First-principles data

Formula	Space group	System	Method	Result
Pt2Si3	P63/mmc	-	r²SCAN	density 9.91 g/cm³; cohesive energy E$_c$ 5.61 eV/atom; electronic density of states at the Fermi level N(E$_F$) 0.242 per eV per atom
Ba$_2$CrMn$_2$P$_2$O$_2$	P4/mmm	-	r²SCAN	largest atom-resolved magnetic moment 3.72 μ_B; magnetic polarization J 0.00 T; lowest energy among non-FM spin configurations, referenced to FM -438 meV per magnetic atom
cuprous ferrite	R-3	-	r2SCAN+U, by a search for non-collinear orders	total magnetic moment allowing for noncollinear order 0.00 μB per formula unit
LaPt$_2$PO	Cmcm	spin polarization neglected	r2SCAN+rVV10	V/N 17.0 Å³/atom
tungsten triselenide	P2	-	r2SCAN+rVV10	formation energy from the elements -0.41 eV/atom
barium zirconium silicide BaZr$_4$Si$_2$	P4/mmm	-	r²SCAN	V/N 24.7 Å³/atom
Tl4In2Se5	P31m	(20-21) surface	r2SCAN+rVV10	E$_{surf}$ 0.41 J/m2
FeInAsO	P4/nmm	-	r²SCAN	V/N 15.8 Å³/atom
thallium silver selenide TlAgSe	P4/nmm	-	HSE06 with spin-orbit coupling	ΔE$_g$ (smallest vertical gap minus band gap, HSE06 with SOC) 0.43 eV; HSE06 band gap reduction due to spin-orbit coupling 0.10 eV
manganese niobium nitride MnNb$_2$N$_3$	Cmcm	-	r²SCAN	largest atom-resolved magnetic moment 3.38 μ_B; magnetic polarization J 0.00 T; magnitude of the spin polarisation of the Fermi-level density of states 0.00 %; lowest energy among non-FM spin configurations, referenced to FM -33 meV per magnetic atom
strontium bismuth nickel selenide SrBi$_2$NiSe$_5$	P4/mbm	-	r²SCAN	magnetic moment 0.00 μ_B/atom
titanium iron ruthenium boride Ti$_9$Fe$_2$Ru$_{18}$B$_8$	P4/mbm	-	r²SCAN	shear modulus μ 137 GPa; Young modulus 350 GPa